We ran r2SCAN meta-GGA on an O atom (bonded to 2 In, 1 Ga and 1 Zn; 3.41 Å from the defect) at an O vacancy holding one H (charge +1; as H on metal; the missing O was bonded to 2 In and 2 Zn; nearest metals Zn at 1.8 Å, Zn at 1.8 Å, In at 2.6 Å, In at 2.7 Å and Ga at 2.8 Å) in amorphous InGaZnO4 quenched at 270 K/ps (remark: not checked against measurements; a learned potential made the glass; without the cell's charged background, about 0.2 eV higher per unit of positive charge; with the core hole its sign may differ) and found that its initial-state O 1s core-level binding energy shift relative to the O average in the defect-free film is 0.06 eV and its initial-state O 1s core-level binding energy shift relative to the same atom in the defect-free structure is 0.09 eV.
When an O atom (neighbours In at 2.16 Å (which has 5 O), In at 2.18 Å (5 O), In at 2.29 Å (6 O), In at 2.32 Å (7 O)) in amorphous In-Ga-Zn oxide (In:Ga:Zn = 10:1:1) (defect-free, quenched sample 2) is calculated with r2SCAN meta-GGA (remark: not checked against measurements; a learned potential made the glass), the initial-state O 1s core-level binding energy shift relative to the O average in the defect-free film is 0.49 eV.
We ran r2SCAN meta-GGA on an O atom (bonded to 2 Ga and 1 Zn; 2.79 Å from the defect) at an O vacancy holding one H (charge -1; as H on metal; the missing O was bonded to 2 Ga and 2 Zn; nearest metals Ga at 1.3 Å, Zn at 1.8 Å, Zn at 2.1 Å, Zn at 3.2 Å and Zn at 3.4 Å) in amorphous Ga-Zn oxide (Ga:Zn = 1:1) (remark: not checked against measurements; a learned potential made the glass; metals trap two of the electrons, and in HSE06 such forms are almost never as stable as charge +1; without the cell's charged background, about 0.2 eV higher per unit of positive charge; with the core hole its sign may differ) and found that its initial-state O 1s core-level binding energy shift relative to the O average in the defect-free film is -0.29 eV and its initial-state O 1s core-level binding energy shift relative to the same atom in the defect-free structure is -0.08 eV.
We ran r2SCAN meta-GGA on an O atom (bonded to 3 In and 1 Ga; to 2 In and 1 Ga without the defect; 3.56 Å from the defect) at an O vacancy (charge +2; the missing O was bonded to 2 In, 1 Ga and 1 Zn; nearest metals Zn at 2.0 Å, In at 2.2 Å, Ga at 2.3 Å, In at 2.6 Å and Zn at 3.1 Å) in amorphous 4:2:3 indium-gallium-zinc oxide (remark: not checked against measurements; a learned potential made the glass; without the cell's charged background, about 0.2 eV higher per unit of positive charge; with the core hole its sign may differ) and found that its initial-state O 1s core-level binding energy shift relative to the O average in the defect-free film is 0.50 eV and its initial-state O 1s core-level binding energy shift relative to the same atom in the defect-free structure is 0.13 eV.
When an O atom (bonded to 1 Ga and 3 Zn; 3.49 Å from the defect) at interstitial H (charge -1; as a hydroxyl; nearest metals Zn at 2.2 Å, In at 2.5 Å, In at 2.7 Å, Ga at 3.3 Å and Ga at 3.3 Å) in amorphous 3:1:2 indium-gallium-zinc oxide is calculated with r2SCAN meta-GGA (remark: not checked against measurements; a learned potential made the glass; the structure isn't a minimum in HSE06; it may ionize in a larger cell; metals trap two of the electrons, and in HSE06 such forms are almost never as stable as charge +1; includes a lasting rearrangement of the glass; without the cell's charged background, about 0.2 eV higher per unit of positive charge; with the core hole its sign may differ), the initial-state O 1s core-level binding energy shift relative to the O average in the defect-free film is 0.17 eV and the initial-state O 1s core-level binding energy shift relative to the same atom in the defect-free structure is 0.00 eV.
When an O atom (bonded to 2 In and 1 Ga; 3.01 Å from the defect) at an O vacancy (charge +2; the missing O was bonded to 2 In, 1 Ga and 1 Zn; nearest metals Zn at 2.5 Å, In at 2.8 Å, Ga at 2.8 Å, In at 3.3 Å and In at 3.5 Å) in amorphous In-Ga-Zn oxide (In:Ga:Zn = 3:2:1) is calculated with r2SCAN meta-GGA (remark: not checked against measurements; a learned potential made the glass; includes a lasting rearrangement of the glass; without the cell's charged background, about 0.2 eV higher per unit of positive charge; with the core hole its sign may differ), the initial-state O 1s core-level binding energy shift relative to the O average in the defect-free film is 0.21 eV and the initial-state O 1s core-level binding energy shift relative to the same atom in the defect-free structure is 0.07 eV.
When an O atom (bonded to 2 In and 1 Ga; to 2 In and 2 Ga without the defect; 2.60 Å from the defect) at an O vacancy holding two H (charge 0; as two H on metals; the missing O was bonded to 1 In, 1 Ga and 1 Zn; nearest metals Zn at 1.5 Å, Ga at 2.0 Å, In at 2.2 Å, Ga at 2.8 Å and Zn at 3.7 Å) in amorphous 2:1:1 indium-gallium-zinc oxide is calculated with r2SCAN meta-GGA (remark: not checked against measurements; a learned potential made the glass; with the core hole its sign may differ), the initial-state O 1s core-level binding energy shift relative to the O average in the defect-free film is -0.16 eV and the initial-state O 1s core-level binding energy shift relative to the same atom in the defect-free structure is -0.05 eV.
We ran r2SCAN meta-GGA on an O atom (bonded to 2 In and 1 Ga; 2.65 Å from the defect) at an O vacancy (charge +2; the missing O was bonded to 3 In; nearest metals In at 2.6 Å, In at 2.6 Å, In at 2.7 Å, In at 3.1 Å and In at 3.5 Å) in amorphous In-Ga-Zn oxide (In:Ga:Zn = 3:1:1) (remark: not checked against measurements; a learned potential made the glass; without the cell's charged background, about 0.2 eV higher per unit of positive charge; with the core hole its sign may differ) and found that its initial-state O 1s core-level binding energy shift relative to the O average in the defect-free film is 0.27 eV and its initial-state O 1s core-level binding energy shift relative to the same atom in the defect-free structure is 0.35 eV.
We ran r2SCAN meta-GGA on an O atom (bonded to 4 Zn; 3.98 Å from the defect) at an O vacancy holding two H (charge +2; as one H on metal and a hydroxyl; the missing O was bonded to 2 In and 2 Zn; nearest metals In at 2.0 Å, Zn at 2.5 Å, In at 2.8 Å, Zn at 3.1 Å and Zn at 3.5 Å) in amorphous 1:1:2 indium-gallium-zinc oxide (remark: not checked against measurements; a learned potential made the glass; without the cell's charged background, about 0.2 eV higher per unit of positive charge; with the core hole its sign may differ) and found that its initial-state O 1s core-level binding energy shift relative to the O average in the defect-free film is -0.04 eV and its initial-state O 1s core-level binding energy shift relative to the same atom in the defect-free structure is 0.07 eV.
We ran r2SCAN meta-GGA on an O atom (bonded to 1 In, 1 Ga and 1 Zn; 3.01 Å from the defect) at an O vacancy (charge 0; the missing O was bonded to 2 Ga and 1 Zn; nearest metals Ga at 1.5 Å, Ga at 1.6 Å, Zn at 2.1 Å, Zn at 3.4 Å and Ga at 3.5 Å) in amorphous 1:2:1 indium-gallium-zinc oxide (remark: not checked against measurements; a learned potential made the glass; with the core hole its sign may differ) and found that its initial-state O 1s core-level binding energy shift relative to the O average in the defect-free film is -0.37 eV and its initial-state O 1s core-level binding energy shift relative to the same atom in the defect-free structure is 0.17 eV.
When an O atom (bonded to 2 In and 1 Ga; 2.48 Å from the defect) at interstitial H (charge -1; as H on metal; nearest metals In at 2.0 Å, In at 2.0 Å, Zn at 2.4 Å, Zn at 2.8 Å and In at 3.6 Å) in amorphous 5:1:3 indium-gallium-zinc oxide is calculated with r2SCAN meta-GGA (remark: not checked against measurements; a learned potential made the glass; usually not the lowest form at this charge; without the cell's charged background, about 0.2 eV higher per unit of positive charge; with the core hole its sign may differ), the initial-state O 1s core-level binding energy shift relative to the O average in the defect-free film is -0.09 eV and the initial-state O 1s core-level binding energy shift relative to the same atom in the defect-free structure is -0.31 eV.
When an O atom (bonded to 3 Ga; 3.13 Å from the defect) at an O vacancy holding one H (charge -1; as H on metal; the missing O was bonded to 3 Ga; nearest metals Ga at 1.1 Å, Ga at 1.6 Å, Ga at 2.5 Å, Ga at 3.1 Å and Ga at 3.4 Å) in amorphous form of Ga2O3 is calculated with r2SCAN meta-GGA (remark: not checked against measurements; a learned potential made the glass; metals trap two of the electrons, and in HSE06 such forms are almost never as stable as charge +1; without the cell's charged background, about 0.2 eV higher per unit of positive charge; with the core hole its sign may differ), the initial-state O 1s core-level binding energy shift relative to the O average in the defect-free film is 0.65 eV and the initial-state O 1s core-level binding energy shift relative to the same atom in the defect-free structure is -0.09 eV.
We ran r2SCAN meta-GGA on an O atom (neighbours Zn at 1.95 Å (which has 4 O), In at 2.11 Å (5 O), In at 2.18 Å (5 O), Zn at 2.21 Å (5 O); 2.82 Å from the defect) at an O vacancy (charge +2; the missing O was bonded to 1 In and 3 Zn; nearest metals Zn at 2.4 Å, Zn at 2.4 Å, Zn at 2.4 Å, In at 2.6 Å and Zn at 3.1 Å) in amorphous In-Ga-Zn oxide (In:Ga:Zn = 1:1:4) (remark: not checked against measurements; a learned potential made the glass; includes a lasting rearrangement of the glass; without the cell's charged background, about 0.2 eV higher per unit of positive charge; with the core hole its sign may differ) and found that its initial-state O 1s core-level binding energy shift relative to the O average in the defect-free film is 0.61 eV and its initial-state O 1s core-level binding energy shift relative to the same atom in the defect-free structure is 0.52 eV.
We ran r2SCAN meta-GGA on an O atom (bonded to 2 In and 2 Ga; 2.43 Å from the defect) at an O vacancy (charge +2; the missing O was bonded to 1 In and 2 Ga; nearest metals In at 1.9 Å, Ga at 2.0 Å, Ga at 2.1 Å, In at 3.3 Å and In at 3.4 Å) in amorphous indium gallium oxide with an atomic In:Ga ratio of 1:2 (remark: not checked against measurements; a learned potential made the glass; includes a lasting rearrangement of the glass; without the cell's charged background, about 0.2 eV higher per unit of positive charge; with the core hole its sign may differ) and found that its initial-state O 1s core-level binding energy shift relative to the O average in the defect-free film is 0.71 eV and its initial-state O 1s core-level binding energy shift relative to the same atom in the defect-free structure is 0.75 eV.
We ran r2SCAN meta-GGA on an O atom (bonded to 1 In, 1 Ga and 1 Zn; 3.31 Å from the defect) at interstitial H (charge -1; as a hydroxyl; nearest metals Ga at 2.4 Å, Zn at 2.4 Å, Ga at 2.6 Å, In at 2.8 Å and Zn at 2.9 Å) in amorphous 2:2:1 indium-gallium-zinc oxide (remark: not checked against measurements; a learned potential made the glass; it may ionize in a larger cell; metals trap two of the electrons, and in HSE06 such forms are almost never as stable as charge +1; without the cell's charged background, about 0.2 eV higher per unit of positive charge; with the core hole its sign may differ) and found that its initial-state O 1s core-level binding energy shift relative to the O average in the defect-free film is 0.16 eV and its initial-state O 1s core-level binding energy shift relative to the same atom in the defect-free structure is 0.18 eV.
We ran r2SCAN meta-GGA on an O atom (bonded to 4 Zn; 3.04 Å from the defect) at interstitial H (charge -1; as H on metal; nearest metals Zn at 1.7 Å, Zn at 1.9 Å, In at 2.5 Å, Zn at 2.6 Å and Zn at 2.7 Å) in amorphous indium zinc oxide with an atomic In:Zn ratio of 1:5 (remark: not checked against measurements; a learned potential made the glass; usually not the lowest form at this charge; without the cell's charged background, about 0.2 eV higher per unit of positive charge; with the core hole its sign may differ) and found that its initial-state O 1s core-level binding energy shift relative to the O average in the defect-free film is 0.22 eV and its initial-state O 1s core-level binding energy shift relative to the same atom in the defect-free structure is -0.02 eV.
We ran r2SCAN meta-GGA on an O atom (bonded to 2 Ga and 1 Zn; 3.71 Å from the defect) at interstitial H (charge -1; as H on metal; nearest metals Zn at 1.8 Å, In at 1.8 Å, Ga at 2.6 Å, Zn at 2.9 Å and Zn at 3.0 Å) in amorphous In-Ga-Zn oxide (In:Ga:Zn = 1:3:2) (remark: not checked against measurements; a learned potential made the glass; usually not the lowest form at this charge; without the cell's charged background, about 0.2 eV higher per unit of positive charge; with the core hole its sign may differ) and found that its initial-state O 1s core-level binding energy shift relative to the O average in the defect-free film is 0.35 eV and its initial-state O 1s core-level binding energy shift relative to the same atom in the defect-free structure is 0.01 eV.
When an O atom (bonded to 1 In and 3 Zn; 3.33 Å from the defect) at an O vacancy holding one H (charge +1; as H on metal; the missing O was bonded to 3 In and 1 Zn; nearest metals Zn at 2.2 Å, In at 2.2 Å, In at 2.3 Å, In at 2.3 Å and Zn at 3.4 Å) in amorphous indium zinc oxide with an atomic In:Zn ratio of 2:1 is calculated with r2SCAN meta-GGA (remark: not checked against measurements; a learned potential made the glass; without the cell's charged background, about 0.2 eV higher per unit of positive charge; with the core hole its sign may differ), the initial-state O 1s core-level binding energy shift relative to the O average in the defect-free film is 0.18 eV and the initial-state O 1s core-level binding energy shift relative to the same atom in the defect-free structure is -0.06 eV.
When an O atom (bonded to 1 In and 2 Ga; to 2 In and 2 Ga without the defect; 2.76 Å from the defect) at an O vacancy holding one H (charge -1; as H on metal; the missing O was bonded to 2 In and 1 Ga; nearest metals Ga at 1.7 Å, In at 2.3 Å, In at 2.4 Å, Ga at 3.1 Å and In at 3.2 Å) in amorphous indium gallium oxide with an atomic In:Ga ratio of 1:1 is calculated with r2SCAN meta-GGA (remark: not checked against measurements; a learned potential made the glass; metals trap two of the electrons, and in HSE06 such forms are almost never as stable as charge +1; without the cell's charged background, about 0.2 eV higher per unit of positive charge; with the core hole its sign may differ), the initial-state O 1s core-level binding energy shift relative to the O average in the defect-free film is 0.58 eV and the initial-state O 1s core-level binding energy shift relative to the same atom in the defect-free structure is 0.03 eV.
We ran r2SCAN meta-GGA on an O atom (neighbours Ga at 1.77 Å (which has 4 O), Zn at 1.88 Å (4 O), Zn at 1.97 Å (4 O)) in amorphous 2:1:3 indium-gallium-zinc oxide (defect-free, melt-quenched sample 2) (remark: not checked against measurements; a learned potential made the glass) and found that its initial-state O 1s core-level binding energy shift relative to the O average in the defect-free film is -0.43 eV.
We ran r2SCAN meta-GGA on an O atom (bonded to 2 In, 1 Ga and 1 Zn; 3.52 Å from the defect) at interstitial H (charge +1; as a hydroxyl; nearest metals In at 2.5 Å, Ga at 2.7 Å, In at 2.7 Å, In at 2.9 Å and Ga at 2.9 Å) in amorphous 2:1:2 indium-gallium-zinc oxide (remark: not checked against measurements; a learned potential made the glass; without the cell's charged background, about 0.2 eV higher per unit of positive charge; with the core hole its sign may differ) and found that its initial-state O 1s core-level binding energy shift relative to the O average in the defect-free film is 0.02 eV and its initial-state O 1s core-level binding energy shift relative to the same atom in the defect-free structure is 0.18 eV.
We ran r2SCAN meta-GGA on an O atom (bonded to 2 In and 2 Ga; 2.92 Å from the defect) at an O vacancy holding one H (charge -1; as H on metal; the missing O was bonded to 2 In and 2 Ga; nearest metals Ga at 1.8 Å, Ga at 2.2 Å, In at 2.3 Å, In at 2.3 Å and Ga at 3.4 Å) in amorphous 4:1:1 indium-gallium-zinc oxide (remark: not checked against measurements; a learned potential made the glass; the structure isn't a minimum in HSE06; it may ionize in a larger cell; metals trap two of the electrons, and in HSE06 such forms are almost never as stable as charge +1; without the cell's charged background, about 0.2 eV higher per unit of positive charge; with the core hole its sign may differ) and found that its initial-state O 1s core-level binding energy shift relative to the O average in the defect-free film is 0.13 eV and its initial-state O 1s core-level binding energy shift relative to the same atom in the defect-free structure is 0.07 eV.
When an O atom (bonded to 1 In and 3 Zn; 3.95 Å from the defect) at interstitial H (charge +1; as a hydroxyl; nearest metals Zn at 2.2 Å, Zn at 2.5 Å, In at 2.6 Å, In at 2.7 Å and Ga at 2.9 Å) in amorphous In-Ga-Zn oxide (In:Ga:Zn = 5:1:6) is calculated with r2SCAN meta-GGA (remark: not checked against measurements; a learned potential made the glass; without the cell's charged background, about 0.2 eV higher per unit of positive charge; with the core hole its sign may differ), the initial-state O 1s core-level binding energy shift relative to the O average in the defect-free film is -0.12 eV and the initial-state O 1s core-level binding energy shift relative to the same atom in the defect-free structure is 0.23 eV.
We ran r2SCAN meta-GGA on an O atom (bonded to 4 Zn; 2.55 Å from the defect) at interstitial H (charge -1; as H on metal; nearest metals Zn at 1.7 Å, Zn at 1.7 Å, Zn at 2.6 Å, Zn at 2.6 Å and Zn at 2.7 Å) in amorphous indium zinc oxide with an atomic In:Zn ratio of 1:3 (remark: not checked against measurements; a learned potential made the glass; usually not the lowest form at this charge; without the cell's charged background, about 0.2 eV higher per unit of positive charge; with the core hole its sign may differ) and found that its initial-state O 1s core-level binding energy shift relative to the O average in the defect-free film is -0.45 eV and its initial-state O 1s core-level binding energy shift relative to the same atom in the defect-free structure is -0.17 eV.